Computed values

bare W(110) versus amorphous Si3N4 with 4.3 NH2 and 4.3 NH per nm², initial uptake of tetrakis(dimethylamido)hafnium after the inhibitor butyl(dimethylamino)dimethylsilane (100 Pa; a layer with a one-molecule gap in each cell wherever it stays), precursor at 10 Pa
functional: transition-state theory on rev-vdW-DF2//r²SCAN+rVV10 (no better than guessing on published processes)
remark: this method missed its lab check on sticking probabilities; first steps on ideal surfaces, not a film's selectivity; one patch of a glass that a learned potential made; the slab has a lower form; this approach missed its lab check on selectivity; uptake on W(110) is rough
log10 of the W(110)/Si3N4 uptake rate ratio at 150 °C: -4.6